Computed values

| Compound | Symmetry | System | Functional | Remark | Result |
|---|---|---|---|---|---|
| amorphous SiOₓ with x = 1.75 (modelled as Si40O70) | - | reaction Si-Si + HBr → Si-Br + H-Si of one molecule with one Si-Si bond, at one 2.3 Å bond picked for a low product, with the attacked Si bonded to 3 O and 1 Si, and the leaving Si to 3 O and 1 Si at angles of 110°, 110° and 111° to the bond | r2SCAN+rVV10 | not checked against measurements; the glass is a bond-switching model | energy of the molecule beside the bond before it reacts (relative to the free gas and the empty glass) 1.10 eV |
| fluorinated (-111) facet of m-HfO2 (θ_F = 18.3 nm⁻²) | - | C atom (bonded to 3 H and C; one of 2 alike) of intact adsorbed acetylacetone (enol), coverage 0.76 × 10¹⁴ cm⁻² | r2SCAN ΔSCF on r2SCAN+rVV10 geometries | not checked against measurements; the surface is metastable, as it has a lower form; a bond of the surface opens | core-level C 1s binding-energy shift (relative to C bonded to 3 H and C in gaseous Hacac, a mean over 2 such atoms) 1.29 eV; initial-state part of the C 1s shift (relative to C bonded to 3 H and C in gaseous Hacac, a mean over 2 such atoms) 2.22 eV; final-state (screening) part of the C 1s shift (relative to C bonded to 3 H and C in gaseous Hacac, a mean over 2 such atoms) -0.93 eV |
| one Zn atom on unsupported 1T-PtSe2 monolayer with one missing Pt atom | - | landing site when arriving from above | r2SCAN+rVV10 | this method missed its lab check | height above the sheet's mid-plane 2.68 Å |
| Ge dangling bond (backed by three O) with P in place of the Ge near the interface of GeO2 on Ge(001) | - | at a depth of 3.6 Å in amorphous GeO2 from interface 2 | TASK | one site in one model; shallow levels aren't counted | stable charge across the gap of Ge 0.00 e |
| monoclinic ZrO2 | P21/c | N on O's site next to Sc on Zr's site, charge +1, spin 1/2, on the O site with 3 Zr at a mean 2.09 Å, about C1 symmetry, nucleus: N with 1 O at 1.38 Å, 1 Sc at 2.13 Å and 1 Zr at 2.25 Å, part of the defect and with the most spin | DD-PBE0 on HSE06 geometries | - | isotropic ¹⁴N hyperfine coupling a 29.5 MHz; axial ¹⁴N hyperfine coupling b (A∥ = a + 2b) 39.6 MHz; quadrupole coupling eQVzz/h of ¹⁴N -7.17 MHz; net spin on the atom (in its Voronoi cell) 0.777 electrons |
| amorphous In-Ga oxide (In:Ga = 3:1) | - | O atom (bonded to 2 In and 1 Ga; 2.65 Å from the defect) at interstitial H (charge +1; as a hydroxyl; nearest metals Ga at 2.2 Å, In at 2.6 Å, In at 3.0 Å, Ga at 3.1 Å and In at 3.2 Å) | r²SCAN | such values missed their lab check; a learned potential made the glass | quadrupole coupling C_Q of ¹⁷O 4.36 MHz; field-gradient asymmetry η 0.34 |
| dissociation of adsorbed CH3NH2 into adsorbed CH3 and NH2 on the (101) surface of θ-CuAl2, Al/Cu-terminated | - | - | rev-vdW-DF2 | - | C-N distance in the transition state (breaking bond) 2.16 Å; magnitude of the transition state's imaginary frequency (rigid slab) 529 cm-1; net Bader charge on the adsorbate in the transition state -0.57 e; zero-point correction to the forward barrier -0.15 eV |
| MgO | - | complex of a nitrogen dopant on an oxygen site and the magnesium vacancy (N_O–V_Mg), charge 0, spin 1/2, about Cs symmetry, nucleus: Mg with 5 O at 2.00 to 2.15 Å, 2.55 Å from the atom with the most spin | PBEsol on HSE06 geometries | this charge is never the stable one; the isotropic part lacks core polarization | isotropic ²⁵Mg hyperfine coupling a -0.03 MHz; axial ²⁵Mg hyperfine coupling b (A∥ = a + 2b) -0.33 MHz |